First-principles data

compound; case; theory; remark; height of the middle anion above the metals' mean at s = 5.27 Å [Å]
In2SeTe2 quintuple layer of α-In2Se3 type (Te-In-Te-In-Se from the top); uniform polarization switching at frozen lattice from the bottom-fourfold, top-sixfold state, s is the path length over every atom, polar form with fourfold metal below; r²SCAN+rVV10; "not checked against measurements; rough, as the gap is nearly or fully closed"; -0.44